Computed values

compound	space group	system	functional	result
AlB₄NP₄	R3m, no. 160	-	HSE	theoretical band gap 0.00 eV
Sr₂ScBiO₆	Fm3̄m, no. 225	-	SevenNet-0 (machine-learned potential)	formation energy -2.42 eV per atom
GeTiS2Te2	P-3m1	-	r²SCAN	theoretical band gap 0.00 eV
Ca₂ScSbO₆	Fm3̄m, no. 225	-	MS-PBEl	hole mass (harmonic mean over directions) 1.208 m_e
Ga2B2P3Sb	R3m	+4.5% biaxial strain in the (0001) plane	TASK	electron effective mass 0.17 electron masses
Zr₂HfS₂Se₄	P3m1, no. 156	(0001)-plane biaxial strain: +1.5%	HSE	theoretical smallest direct gap 1.815 eV; median energy of the optical transitions 4.691 eV
SnGeSSe	P2/m	-	MACE-MPA-0 (machine-learned potential)	bulk modulus 58 GPa
MgHg₃S₂Se₂	R3m, no. 160	(0001)-plane biaxial strain: +2%	HSE	theoretical smallest direct gap 0.474 eV
PdRu₅Ge₃	Amm2, no. 38	at the lattice parameters of PdPt₅Ge₃	r²SCAN	magnetic moment 0.31 μB per atom
LiYNiSn	F-43m	-	WC	volume 17.0 Å³ per atom
Ba₂EuSb₂	P3̄m1, no. 164	-	HSE12	largest spin moment on one atom 6.761 μB
germanium carbide	P6₃/mmc, no. 194	-	rev-vdW-DF2	lowest optical phonon at the zone centre (negative if imaginary) -25.07 cm⁻¹